Simulation summary

| crystal | space group | theory | remark | atomic volume [Å³ per atom] |
|---|---|---|---|---|
| KAlSeS | C2 | PBEsol+D3(BJ) | - | 26 |
| V2Se3SH2 | Pm | optB88-vdW | - | 15 |
| Ni6Hf5Mg | Immm | MACE-MPA-0 (machine-learned potential) | - | 16 |
| MgCu2Zn3O6 | P31m | r²SCAN | - | 12 |
| Mg2BaPNO8 | P3 | HSE | - | 14 |
| ScNi2P2 | I4/mmm | r²SCAN+rVV10 | - | 13 |
| ScGe2 | P21/m | optPBE-vdW | - | 19 |
| Rh5Ge3 | Pbam | GGA-PBEsol | - | 14 |
| AlGaAs2 | P-3m1 | MACE-MPA-0 (machine-learned potential) | - | 19 |
| TiTa2Ge6 | C222 | r²SCAN | - | 16 |
| Cu3NiO4 | Fmmm | GGA-PBEsol | doubtful | 10 |
| ScPd2In2 | P-3m1 | GGA-PBEsol | - | 20 |
| AgSr2 | C2/m | r²SCAN | - | 40 |
| Ag6RbCsSe4 | Cm | GGA-PBEsol | - | 24 |
| GaIn3S4 | Cm | r²SCAN+D3(BJ) | - | 25 |
| Cr3Mo3W6C2N10 | Cm | r²SCAN | doubtful: the cells may be in different spin or electronic states, so their differences needn't come from the stated change | 10 |
| Pd3Fe | I4/mmm | PET-OMat-S (machine-learned potential) | - | 15 |
| Cu4Ge2SeS5 | P1 | SevenNet-0+D3(BJ) (machine-learned potential) | - | 18 |
| BiLa3O3 | C2/m | r²SCAN | - | 22 |
| CuSi2P3 | Cm | r²SCAN | - | 18 |
| Mo2SSe3 | Pmc2_1 | MACE-MPA-0+D3(BJ) (machine-learned potential) | - | 20 |
| FeCr2 | Fmmm | GGA-PBEsol | - | 11 |
| Sn2SiSe4 | Cm | r²SCAN | - | 31 |
| GaInTe3 | P2_1/c | MACE-MPA-0 (machine-learned potential) | - | 35 |